Calculated properties

crystal, space group, system, functional, remark, result
β-Si3N4, P63/m, "Si_N–H_i pair, charge -1, spin 1/2, on the N site with 3 Si at a mean 1.74 Å, about C1 symmetry, nucleus: Si with 1 H at 1.57 Å and 3 Si at 2.14 to 2.22 Å, part of the defect and with the most spin", PBEsol on HSE06 geometries, this charge is never the stable one; the isotropic part lacks core polarization, isotropic part of the ²⁹Si hyperfine tensor -456 MHz; anisotropic ²⁹Si hyperfine constant b (A∥ = a + 2b) 8.26 MHz
gaseous C6H5Cl, -, name: chlorobenzene, ωB97M-V//ωB97X-D3(BJ), -, C 2p component of the MO emptied upon vertical ionization 77 %; Cl 3p component of the MO emptied upon vertical ionization 21 %; r.m.s. radius of the orbital that loses an electron on vertical ionisation 2.1 Å
a free-standing (011) film of 8 cation layers cut from polar orthorhombic (Pca21) ZrO2, -, "polar axis c, 1×2 cell, with 3 × (F⁻ added on the positive face and O replaced by F on the negative face) per 76 Å² cell", LDA on r²SCAN+rVV10 geometries, not checked against measurements; includes the effect of the field from its faces' net charge; it may have no barrier to the lower form; only metastable, "area-normalized excess energy ΔE/2A (average of both faces, relative to the crystal and free HF and H2O at 0 K) 0.763 J m-2; relative energy (references: monoclinic P21/c bulk, free HF and free H2O, 0 K) 265.4 meV per cation"
Si(001)-(2×1):H at −3.0% in-plane strain, -, "neutral Sn atom on Si's site, slab area 2.22 nm² per cell", HSE06-D3(BJ)//r²SCAN+rVV10, "its k-points omit Γ, so the gap may be too wide", "calculated gap of the thin slab with its surface states (with Sn in the sixth atomic layer) 1.52 eV; highest occupied level of the slab (with Sn in the sixth atomic layer, relative to vacuum) -5.08 eV; lowest unoccupied level of the slab (with Sn in the sixth atomic layer, relative to vacuum) -3.56 eV; calculated gap of the thin slab with its surface states (with Sn in the ninth atomic layer) 1.51 eV; highest occupied level of the slab (with Sn in the ninth atomic layer, relative to vacuum) -5.08 eV; lowest unoccupied level of the slab (with Sn in the ninth atomic layer, relative to vacuum) -3.57 eV"
C substituting for one Al atom at a depth of 2.1 Å in Al/Ru-terminated RuAl(110), -, C does not stay on-site when relaxed, RPBE on rescaled rev-vdW-DF2 geometries, "the same calculation in rev-vdW-DF2 missed its lab check on pure metals; metastable, as a structure with a displaced host atom lies lower", "C-on-Al formation energy E_form (chemical potentials: gas-phase CH4 − 2 H2 for C, elemental solid for Al) 4.85 eV; ΔE_seg (this site minus the equivalent site at 4.2 Å depth) -0.20 eV"
gaseous TiHF3, -, name: trifluorohydridotitanium, ωB97M-V//ωB97X-D3(BJ), -, titanium 3d content of the orbital containing the added electron in the relaxed negative ion 81 %; fluorine 2p content of the orbital containing the added electron in the relaxed negative ion 10 %; portion of the geometry-optimised anion's extra-electron orbital falling outside the shells occupied in the free atoms 9 %; excess-electron orbital RMS radius (optimised anion) 1.1 Å
phosphorus at the coincidence-lattice interface of rhodium (111) with the nitrogen-terminated (111) face of TiN, -, "substituting on the most compressed Rh site, one solute atom per 1.00 nm², matched at 16:13 surface cells, rotated by 13.9°, TiN strained by -0.4% and -0.4%", r²SCAN, "not checked against measurements; an idealized interface, with no sites tried inside the TiN", "solute binding energy relative to a substitutional site in bulk Rh, negative if bound -1.01 eV"
antipolar orthorhombic (Pbca) HfO2 with Al on 6.25% of the cation sites and compensating vacancies on 1.56% of the O sites, -, "clamped to the polar phase's (111) plane at +3% biaxial strain, in its own lowest orientation, one quasi-random Hf30Al2O63 cell", HSE06 on r²SCAN+rVV10 geometries, not checked against measurements, calculated energy band gap (counting any defect levels) 5.61 eV
amorphous phase of In-Ga-Zn-O with 2:1:1 cation stoichiometry, -, "O atom (bonded to 2 In and 1 Zn at 2.06 to 2.12 Å), quenched sample no. 6, free of defects", HSE06 on r²SCAN geometries, such values missed their lab check; a learned potential made the glass, nuclear quadrupole coupling constant C_Q of ¹⁷O -2.98 MHz
amorphous InGaZnO4, -, "O atom (bonded to 1 In and 2 Ga; 3.40 Å from the defect) at interstitial H (charge +1; as a hydroxyl; nearest metals Ga at 2.4 Å, Ga at 2.7 Å, Zn at 2.7 Å, Ga at 2.8 Å and Ga at 3.2 Å)", LAK on r²SCAN geometries, such values missed their lab check; a learned potential made the glass; includes a lasting rearrangement of the glass, nuclear quadrupole coupling constant C_Q of ¹⁷O 4.94 MHz
single Rh atom adsorbed at a close-packed step of Ta(110), -, -, transition-state theory on RPBE with PBEsol's prefactor, the same calculation in r2SCAN+rVV10 missed its lab check on barriers, hopping rate per path for step descent at 25 °C 1.7e-12 s⁻¹; hopping rate per path for step descent at 100 °C 1.1e-07 s⁻¹; hopping rate per path for step descent at 250 °C 0.035 s⁻¹; hopping rate per path for step descent at 400 °C 39 s⁻¹
an isolated pair of neutral Tc and Sn atoms, -, "lowest electronic state found, classical scattering by the repulsive part of the potential, by centre-of-mass energy", scalar-relativistic LDA, not checked against measurements, cross section for momentum transfer at an energy of 100 eV 5.21 Å²; cross section for momentum transfer at an energy of 300 eV 3.33 Å²; cross section for momentum transfer at an energy of 1000 eV 1.87 Å²; cross section for momentum transfer at an energy of 3000 eV 1.02 Å²
perovskite CaTiO3:Sn (2 Sn_Ti per 8 f.u.), -, single quasirandom supercell with P21 symmetry at zero stress, r²SCAN+rVV10, not checked against measurements, largest oxygen shift from the ideal position 0.63 Å
gas-phase dissociative ionization e⁻ + IrCp(C2H4) → IrCp + C2H4⁺ + 2 e⁻, -, -, PBE0-D3(BJ)//ωB97X-D3(BJ), not checked against measurements, 0 K thermochemical limit for the reaction 13.23 eV
elementary step MoOBr* + * → MoO* + Br* on Mo(321), -, -, r²SCAN+rVV10//rev-vdW-DF2, this method puts whole depositions too far uphill, reaction energy with each species adsorbed separately -0.39 eV
bare TiN(100), -, "ordered monolayer of the thiol C10H5F17S (R-SH → RS* + ½ H2, R = 1H,1H,2H,2H-perfluorodecyl), 3.2 molecules per nm², 2 per cell", optB88-vdW on rev-vdW-DF2 geometries, not checked against measurements; noisy by about 0.05 eV, work function of the bare surface 3.19 eV
the gas-phase dissociation CH2=CF⁺ → C2HF⁺ + H, -, parent molecule: 1-fluorovinyl radical, ωB97M-V//ωB97X-D3(BJ), not checked against measurements, fragmentation energy at 0 K 4.51 eV
vacancy of W in free-standing monolayer WSSe (Janus 2H), -, -, r²SCAN+rVV10, such values missed their lab check, (1+/0) CTL above the VBM -0.06 eV; donor ionization energy (1+/0) 1.91 eV; CTL (+1/0) w.r.t. vacuum -5.73 eV; acceptor ionization energy (0/1-) 1.05 eV; (0/1-) CTL below the CBM 0.80 eV; CTL (0/-1) w.r.t. vacuum -4.61 eV
H3PO4 attack on the phosphosilicate glass (PSG) model cluster Si(OH)3-OPO(OH)2 in water with rupture of the Si–O bond, -, "1 M etchant, 3 more waters treated explicitly, associative channel", B3LYP-D4/C-PCM, this method missed its lab check, free energy rise between the two structures that determine the ωB97M-V barrier (25 °C) 46.3 kJ/mol
reaction 5/3 CuAl2(s) + AlH(CH3)2(g) → 2/3 Al4C3(s) + 5/3 CuAl(s) + 7/2 H2(g), -, -, rev-vdW-DF2, "this method missed its lab check, putting depositions too far uphill", reaction energy (electronic) -0.55 eV; ΔG at 200 °C with each gas at 1 bar -1.90 eV; ΔG at 300 °C with each gas at 1 bar -2.07 eV; ΔG at 400 °C with each gas at 1 bar -2.25 eV
bare (0001) face of ruthenium, -, "reaction HfCl4 → HfCl3* + Cl* at a full inhibitor layer of pivalic acid (bound by tBuCOOH → C5H9O2* + ½ H2; 3.8 per nm²), less one molecule per cell,, simulation cell cross-section 1.57 nm²", optB88-vdW//r²SCAN+rVV10, "not checked against measurements; the inhibitors move aside, over an unknown barrier; the top may be a constrained point on the way into the layer", "ΔETS (vs. separated reactants) 0.05 eV; transition-state destabilization by the inhibitor (positive if raised), inhibited minus uninhibited surface at their respective best sites 2.29 eV"
"monoclinic ZrO2 of space group P21/c doped with Al (12.5% of cation sites) and Si (6.25% of cation sites), compensated by vacancies on 3.12% of O sites", -, "zero stress, one Zr26Al4Si2O62 special quasirandom structure (SQS)", LDA, not checked against measurements, calculated energy band gap (counting any defect levels) 3.47 eV
a-HfO2/a-Al2O3 stack, -, O atom (bonded to 1 Al at 1.77 Å and 2 Hf at 2.05 to 2.57 Å; 1.6 Å from the defect's centre; 0.5 Å into the amorphous HfO2 from the interface) at an O vacancy (charge +2; 1.0 Å into the amorphous Al2O3 from the interface) in a stack, r²SCAN ΔSCF on HSE06 geometries, atoms' shifts narrowly missed their lab check; one small model of the interface; includes a wider rearrangement of the stack, defect-induced shift in the O 1s binding energy of the same atom 0.73 eV
"hydroxylated monoclinic HfO2(-111), with 2.3 terminal OH and 2.3 bridging OH per nm²", -, "band of the symmetric Si-C stretch of CH3 bonded to Si (one mode per cell) at the reacting site after the step O-H* + SiMe3Cl → O-SiMe3* + HCl, 1.3 nm² cell", rev-vdW-DF2, the product may have lower forms, d_avg of the bonds involved in the stretching mode 1.882 Å
"splitting of adsorbed SiI2N(C(CH3)(NCH3))(CH3) into surface-bound SiI2 and N,N'-dimethylacetamidinate fragments on the NiSi2(111) face terminated by silicon", -, "Me-amd: N,N'-dimethylacetamidinate", RPBE//rev-vdW-DF2, a reactant or product has no intact minimum, activation barrier relative to the adsorbed reactant 0.60 eV
NiSrSi3, I4mm, r2SCAN lattice parameters and atomic positions, r²SCAN + SOC + Boltzmann transport with a constant relaxation time, the same calculation in r2SCAN missed its lab check on Hall coefficients for a constant mean free path, "ordinary low-field Hall coefficient RH for B ∥ a at 295 K (negative for electrons) 2.23 ×10⁻¹⁰ m³/C; low-field ordinary RH (295 K, H ∥ c) 2.48 ×10⁻¹⁰ m³/C; orientationally averaged weak-field ordinary Hall coefficient at 295 K 2.32 ×10⁻¹⁰ m³/C"
anatase TiO2 supercell of 8 formula units with 2 Ga and 1 Mo substituting for Ti, -, "clamped single-domain crystal at 0 K, lowest-energy atomic arrangement found, optimized at zero stress, space group Cm, referred to ideal anatase axes a ≤ b", r²SCAN+rVV10 with PBEsol's Born charges and ε∞, this method missed its lab check, mean static relative permittivity 35.0; εa(0) 40.0; static dielectric constant along b 42.4; static relative permittivity along the c axis 22.5
ZnO (P63mc) with Y on 6.25% of the Zn sites (2.6×10²¹ cm⁻³), -, "periodic array of neutral dopants, at the undoped r2SCAN lattice, no spin-orbit coupling", HSE06 on r²SCAN geometries, not checked against measurements, ratio of free-electron concentration to dopant concentration 1; calculated band gap of the pristine host 2.514 eV
gas-phase dissociative electron attachment e⁻ + B(OEt) → B⁻ + OEt, -, -, r²SCAN-D4//ωB97X-D3(BJ), not checked against measurements; a structure keeps a stray imaginary mode, 0 K thermochemical limit for the reaction 5.45 eV
W(110)-supported Pd3 cluster, -, "most stable configuration found, no reaction with the surface", r²SCAN+rVV10, this method missed its lab check; this method wrongly makes the bulk metal magnetic, E/atom above the bulk metal -0.68 eV
"monoclinic (P21/c) HfO2 with Ce on 6.25% of the cation sites, with the dopants filling adjacent cation planes in turn, normal to the polar phase's c axis", -, "stress-free, Hf30Ce2O64 cell", LDA, not checked against measurements, energy referenced to the polar Pca21 structure -31.4 meV per formula unit
Cu, Fm-3m, "uniaxial tension along [111] superimposed on a constant hydrostatic tensile stress of 2 GPa, other stress components relaxed, stress and strain relative to the hydrostatic state", r²SCAN, -, interatomic distance for the most elongated Cu–Cu neighbor pair under 0% tensile strain 2.537 Å; interatomic distance for the most elongated Cu–Cu neighbor pair under 1% tensile strain 2.552 Å; interatomic distance for the most elongated Cu–Cu neighbor pair under 2.5% tensile strain 2.575 Å; interatomic distance for the most elongated Cu–Cu neighbor pair under 5% tensile strain 2.614 Å; interatomic distance for the most elongated Cu–Cu neighbor pair under 7.5% tensile strain 2.654 Å; interatomic distance for the most elongated Cu–Cu neighbor pair under 10% tensile strain 2.695 Å